First-principles data

compound	case	method	remark	final-state (screening) part of the N 1s shift (relative to the substrate's own line) [eV]
AlN(0001) with 75% NH<sub>2</sub> and 25% NH<sub>3</sub> on the top-layer Al sites	surface N atom (bonded to 2 H and Al, and to Al of the adsorbate; accepting an H bond from N, donating 2 H bonds to N; 0.1 Å above the adsorbate-free surface's top heavy atom) beside intact adsorbed AlEt3, coverage 1.00 per nm²	r2SCAN ΔSCF on r2SCAN+rVV10 geometries	its lab check passed, but had no case like this; the slab has an unscreened polarization field	0.59